* Cs₂PuCl₆ [P-3m1, no. 164], (11-20) plane strained biaxially by +0.8%: DFT-PBEsol net magnetic moment μ 0.44 μ_B/atom
* Cd₂HgZnSe₃S [Pmm2, no. 25], (001) plane strained biaxially by +1.2%: DFT-r2SCAN (remark: without LO-TO splitting) highest phonon wavenumber at q = 0 (without LO–TO splitting) 265 cm^-1
* Zn₇Se₄S₂Te [Cm, no. 8], +3.6% [001]/[010] shear strain: HSE12s calculated bandgap energy 1.97 eV
* SrCaAg₂Cu₂Si₄ [C222, no. 21]: DFT-PBEsol cell volume per atom 17.7 Å3/atom